Compound	Case	Theory	Remark	Solution energy (from the free gas, negative if bound) [eV]
Si$_{40}$O$_{70}$ model of amorphous SiOₓ with x = 1.75	one H2O molecule, deepest energy well in a single cell, centered 2.71 Å from the closest atom of the undisturbed matrix, with a closest contact of 1.90 Å between H and O	r2SCAN on r2SCAN+rVV10 geometries	not checked against measurements; the glass is a bond-switching model	-0.44